At the DFT-HSE06 level, a mercury atom occupying an indium lattice site (Hg$_{\mathrm{In}}$) in bixbyite In$_{2}$O$_{3}$ (charge 0, spin 1/2, on the In site with 6 O at a mean 2.19 Å, about C2 symmetry, nucleus: In with 6 O at 2.16 to 2.19 Å, 2.19 Å from the atom with the most spin, mean of 2 alike) (remark: the isotropic part lacks core polarization) shows an isotropic ¹¹⁵In hyperfine coupling a of -43.1 MHz and an axial ¹¹⁵In hyperfine coupling b (A∥ = a + 2b) of 1.45 MHz.

At the r2SCAN on HSE06 geometries level, the lithium–tungsten complex (Li$_{\mathrm{Zn}}$–W$_{\mathrm{In}}$) in InGaZnO$_{4}$ (space group #10) (Ga and Zn ordered in rows, charge 0, spin 1, on the In site with 6 O at a mean 2.19 Å, about C1 symmetry, nucleus: In with 6 O at 2.15 to 2.25 Å, 3.3 Å from the atom with the most spin) (remark: sensitive to the k-mesh; the isotropic part lacks core polarization) shows an isotropic ¹¹⁵In hyperfine coupling a of 383 MHz and an axial ¹¹⁵In hyperfine coupling b (A∥ = a + 2b) of 2.97 MHz.

At the DFT-HSE06 level, As on In's site in zinc-blende InP (space group F-43m) (charge +1, spin 1/2, about Td symmetry, nucleus: In with 4 P at 2.55 to 2.56 Å, 6.47 Å from the atom with the most spin, mean of 12 alike) (remark: the isotropic part lacks core polarization) shows an isotropic ¹¹⁵In hyperfine coupling a of -2.53 MHz and an axial ¹¹⁵In hyperfine coupling b (A∥ = a + 2b) of -0.16 MHz.

According to DD-PBE0 on HSE06 geometries, In on Ga's site next to Zn on Ga's site in beta-Ga2O3 (space group C2/m) (charge 0, spin 1/2, on the Ga site with 4 O at a mean 1.84 Å and the Ga site with 6 O at a mean 2.00 Å, about Cs symmetry, nucleus: In with 6 O at 2.07 to 2.20 Å, part of the defect, 3.7 Å from the atom with the most spin) (remark: the isotropic part lacks core polarization) has an isotropic ¹¹⁵In hyperfine coupling a of -5.51 MHz and an axial ¹¹⁵In hyperfine coupling b (A∥ = a + 2b) of -0.23 MHz.